Q: What does r2SCAN + spin-orbit coupling + Boltzmann transport with a constant mean free path give for Sc3GaC in Pm-3m (at the r2SCAN equilibrium geometry) (remark: the same calculation in r2SCAN missed its lab check; its Fermi surface is small, so slight doping could change this greatly)?
A: The ordinary weak-field Hall coefficient at 295 K (negative if electron-like) is -157 ×10⁻¹⁰ m³/C.